Computed values

The reaction O-H* + WF6 → O-WF5* + HF at a full inhibitor layer of bis(dimethylamino)dimethylsilane (bound by SiMe2(NMe2)2 + H* → SiC4H12N* + C2H7N; 2.1 per nm²) on non-crystalline SiO2 with 4.1 surface OH groups per square nanometer (surface cell area 1.45 nm², p = 10 Pa) was studied in transition-state theory on HSE06-D3(BJ)//r2SCAN+rVV10 (remark: not checked against measurements; one patch of a glass that a learned potential made; the slab has a lower form; with estimated vibrations), where its lg(r_net / s⁻¹) per site, competing pathways excluded, T = 250 °C equals -10.3, its lg(r_net / s⁻¹) per site, competing pathways excluded, T = 400 °C equals -8.3 and its lg(r_net / s⁻¹) per site, competing pathways excluded, T = 550 °C equals -7.0.